amorphous In-Ga-Zn-O (In:Ga:Zn = 3:1:1), O atom (bonded to 2 In, 1 Ga and 1 Zn at 1.97 to 2.35 Å), quenched, defect-free, sample ID 6 by HSE06 on r2SCAN geometries (remark: such values missed their lab check; a learned potential made the glass) => ¹⁷O C_Q -4.31 MHz